Simulation summary

CaMgP2Se6, V_Se (q = 0) center in a sheet, 30 atoms per supercell by r2SCAN (remark: doubtful) → electron affinity χ 4.01 eV
MgCdO2 [Pmmn], (010) surface, 9.0 Å film by HSE06 → electron affinity χ 2.98 eV
In2ZrF6 [C2/m, No. 12], (0 1 0) face, d_slab = 3.9 Å by BEEF-vdW → electron affinity χ 3.23 eV
HgZnS2 [Pmc21, No. 26], (0 1 0) face, d_slab = 6.9 Å by HSEsol → electron affinity χ 4.08 eV
B3P2As [P3m1, No. 156], (11-20) face, d_slab = 6.5 Å by SCAN+rVV10 → electron affinity χ 5.02 eV
YH2Cl [P6/mmm, No. 191], (11-20) face, d_slab = 15.2 Å by LDA → electron affinity χ 4.04 eV
RbLiRuF6 [P312, No. 149], (11-20) face, d_slab = 7.9 Å by PBEsol → electron affinity χ 6.01 eV
K2CuNbSe4 [Fddd], (010) surface, 6.7 Å film by HISS → electron affinity χ 2.56 eV
CdZn3Se2Te2 [P3m1, No. 156], (11-20) face, d_slab = 6.3 Å by HISS → electron affinity χ 3.28 eV
SbP5 [P21/m, No. 11], (0 0 1) face, d_slab = 10.8 Å by SG4 → electron affinity χ 4.60 eV
YLuO3 [R-3], (0001) surface, 5.0 Å film by r2SCAN → electron affinity χ 0.90 eV
InAl4N5 [I-4, No. 82], (1 0 0) face, d_slab = 14.2 Å by r2SCAN → electron affinity χ 4.75 eV